{"formula": "Mg₃Al₂", "sg": "No. 213", "xc": "r2SCAN", "ħω_p (intraband, unscreened) [eV]": 5.22, "lowest bulk plasmon energy [eV]": 13.09, "Q_LSP (−ε′/ε″) at 633 nm": 1.4, "opaque-surface solar absorptance α_sol [%]": 16, "luminous transmittance of a 10 nm thick film [%]": 14, "average imaginary part of the interband relative permittivity (800–2500 nm)": 91}
{"formula": "C₁₄H₁₁KO₄", "sg": "No. 15", "xc": "r2SCAN+rVV10", "incompressibility [GPa]": 15}
{"formula": "Y3Fe5O12", "sg": "Ia-3d", "xc": "r2SCAN+U", "principal EFG component V_zz at the Y site [×10²¹ V/m²]": 4.03, "EFG asymmetry parameter η at the Y site": 0.57, "principal EFG component V_zz at the O site [×10²¹ V/m²]": 3.03, "EFG asymmetry parameter η at the O site": 0.72, "O quadrupolar coupling magnitude [MHz]": 1.88, "highest zero-field quadrupole resonance frequency of the O nuclei [MHz]": 0.520}
{"formula": "La₂Au₅Al₈Si₂", "sg": "No. 65", "xc": "r2SCAN", "reflectivity for light of wavelength 450 nm [%]": 42, "reflectivity for light of wavelength 550 nm [%]": 41, "reflectivity for light of wavelength 633 nm [%]": 49, "reflectivity for light of wavelength 650 nm [%]": 52}
{"formula": "Ca₃Rh₆Si₅", "sg": "No. 59", "xc": "r2SCAN", "worst-axis ρ_0λ [×10⁻¹⁶ Ω m²]": 74.7}
{"formula": "TlAlS₂", "sg": "No. 15", "xc": "r2SCAN+rVV10 shifted to the HSE06 gap", "theoretical absorption edge offset above E_g [eV]": 0.63, "direct absorption onset at α = 10 μm⁻¹ [eV]": 3.72, "linear absorption coefficient (direct transitions, 589 nm) [per μm]": 0.00, "theoretical maximum power conversion efficiency of a 0.5 μm thick solar cell from direct absorption [%]": 2.8}
{"formula": "rammelsbergite (nickel diarsenide)", "xc": "r2SCAN", "Re ε_r at 633 nm wavelength": 11, "dielectric loss factor ε″ at 633 nm wavelength": 30}
{"formula": "Tl₂BeCl₄", "sg": "No. 11", "xc": "r2SCAN+rVV10", "average atomic basin volume of thallium from Bader analysis [Å^3]": 30.1, "average atomic basin volume of beryllium from Bader analysis [Å^3]": 1.8, "average atomic basin volume of chlorine from Bader analysis [Å^3]": 29.8}
{"formula": "CaLaCuSi₃", "sg": "No. 69", "xc": "r2SCAN", "density of electronic states at ε_F [per eV per atom]": 0.42}
{"formula": "SrRh₂Si₉", "sg": "No. 15", "xc": "r2SCAN", "first-neighbor distance r(Si–Si) [Å]": 2.34, "NN Rh–Si separation [Å]": 2.39, "NN Sr–Si separation [Å]": 3.19}
{"formula": "CdZnTe₂", "sg": "No. 160", "xc": "r2SCAN+rVV10", "average electron effective mass [m₀]": 0.12}
{"formula": "ScCu5", "sg": "P6/mmm", "xc": "r2SCAN", "remark": "metallic, and in good metals electrons carry most of the heat", "Wiedemann–Franz electronic thermal conductivity at 300 K [W/(m K)]": 58, "bulk modulus divided by modulus of rigidity": 2.49, "longitudinal sound velocity v_L [km/s]": 5.28, "v_t [km/s]": 2.70, "mean sound velocity v_m [km/s]": 3.03, "Debye temperature T_D [K]": 377, "minimum phonon thermal conductivity [W/(m K)]": 1.0}
{"formula": "Rb2LiPaTe4", "sg": "P2/m", "xc": "r2SCAN+rVV10", "average atomic basin volume of rubidium from Bader analysis [Å^3]": 29.9, "average atomic basin volume of lithium from Bader analysis [Å^3]": 4.5, "average atomic basin volume of protactinium from Bader analysis [Å^3]": 22.5, "average atomic basin volume of tellurium from Bader analysis [Å^3]": 50.7}
{"formula": "Ca₅Au₄Zn", "sg": "No. 123", "xc": "r2SCAN", "mean Bader charge on calcium atoms [e]": 1.37, "mean Bader charge on gold atoms [e]": -1.42, "mean Bader charge on zinc atoms [e]": -1.16}
{"formula": "Tl₂AgCaCl₅", "sg": "No. 36", "xc": "r2SCAN+rVV10", "DOS effective mass m_d* of the conduction band [m₀]": 1.6, "N_C (300 K) [per cm³]": 5.3e+19, "energy separation to the next conduction band [eV]": 0.53, "hole eff. mass [m₀]": 3.2, "density of states effective mass of holes [m₀]": 6.1, "VB effective density of states at 300 K [per cm³]": 3.8e+20}
{"formula": "B2 MnHg", "xc": "r2SCAN", "free-carrier plasma frequency [eV]": 5.89, "r.m.s. Fermi speed [×10⁵ m/s]": 7.31, "ρλ [×10⁻¹⁶ Ω m²]": 11.0}